Calculated properties

Formula, Symmetry, Case, Theory, Remark, Result
SiHCH3(a) → SiCH3(a) + H(a) on the Si-terminated (112) face of the tetragonal polymorph of WSi2, -, -, RPBE//rev-vdW-DF2, "the barrier may be too low, as DFT didn't follow the whole path", activation barrier relative to the adsorbed reactant 0.53 eV
TiSi2, Fddd, "0.2 at% Si above stoichiometry, a = short axis, b = intermediate axis, c = long axis", r2SCAN + transition-state theory with r2SCAN vibrations, this method missed its lab check on diffusion in compounds; leaves out a mechanism that could be faster; a lower path may exist, "Arrhenius activation energy of the b-axis mass-transport diffusion coefficient of complete formula units (not a tracer coefficient) at 300 °C 4.30 eV; lg(D∥b/(cm²/s)) for net, non-tracer transport of complete formula units, T = 100 °C -59.6; lg(D∥b/(cm²/s)) for net, non-tracer transport of complete formula units, T = 300 °C -39.3; lg(D∥b/(cm²/s)) for net, non-tracer transport of complete formula units, T = 400 °C -33.7; D0 for net transport of whole formula units (not tracer), ∥ b 0.03 cm²/s; diffusional activation volume, net transport of stoichiometric formula units rather than tracer, b direction 1.31 atomic volumes"
the gas-phase reaction Al(CH3)ClI → Al(CH3)I + Cl, -, -, RPBE//PBE0-D3(BJ), not checked against measurements, 298 K enthalpy of reaction 448.5 kJ mol⁻¹
α-cristobalite SiO2(101) with 4.9 single silanols per nm², -, "N atom (in C16H42N4Zr; bonded to H, 2 C and Zr; donating an H bond to O) of reacted Zr(NEt2)4 (turned into C16H42N4Zr (with H2 from the slab, on O)), coverage 0.61 per nm²", r2SCAN+rVV10, other products may be lower, N-H bond distance 1.07 Å; N-C bond distance 1.49 Å; N-Zr bond distance 2.32 Å; r(H···O) as hydrogen-bond donor 1.60 Å; perpendicular height above the outermost heavy atom of the adsorbate-free substrate 1.9 Å
SiHCl* → SiH* + Cl* on Rh(111), -, -, harmonic transition-state theory on RPBE//rev-vdW-DF2, -, "log10 of the forward rate constant in s⁻¹ at 200 °C 11.2; log10 of the forward rate constant in s⁻¹ at 300 °C 11.5; log10 of the forward rate constant in s⁻¹ at 400 °C 11.7; common logarithm of the rate constant of the back reaction in s⁻¹ per site, at 300 °C and unit coverages 9.2"
4-atom Zn nucleus on a Ru(0001) substrate, -, most stable isomer not lying flat on the surface, r2SCAN+rVV10, the program warned about an electronic state, "minimum Zn-Zn interatomic distance in the cluster 2.49 Å; shortest bond length to surface Ru 2.53 Å; total Bader charge of the cluster 0.49 e; cluster-projected net spin moment, Hirshfeld scheme 0.0 μB; metal–support adhesion energy of the whole cluster, with the free cluster held in its adsorbed shape (positive if bound) 6.28 eV"
H-free amorphous silicon oxycarbide with 9 at.% C (Si42C10O64 model), -, "reaction Si-C + NH3 → Si-NH2 + H-C of one molecule with one Si-C bond, at one 1.94 Å bond picked for a low transition state, with the attacked Si bonded to 3 O and 1 C, and the leaving C to 4 Si at angles of 106°, 110° and 114° to the bond, in the product", r2SCAN+rVV10, the glass is a bond-switching model, Bader effective charge of the Si being attacked 3.21 e; Bader charge of the leaving carbon -2.18 e; q_Bader(N of the molecule) -1.65 e; AIM charge on the hydrogen atom being transferred 0.06 e
amorphous In-Ga-Zn oxide (In:Ga:Zn = 4:2:3), -, "O atom (bonded to 2 In and 1 Ga; 2.91 Å from the defect) at an O vacancy holding one H (charge -1; as H on metal; the missing O was bonded to 2 In and 2 Ga; nearest metals In at 1.5 Å, Zn at 1.7 Å, In at 2.3 Å, Ga at 2.8 Å and Ga at 3.7 Å)", LAK on r2SCAN geometries, "such values missed their lab check; a learned potential made the glass; metals trap two of the electrons, and in HSE06 such forms are almost never as stable as charge +1", ¹⁷O QCC (C_Q) 4.47 MHz